Computed values

| Crystal | Symmetry | System | Functional | Work function [eV] |
|---|---|---|---|---|
| Zr6Pd2Ag | I4/mmm | (109) surface | DFT (r2SCAN) | 3.86 |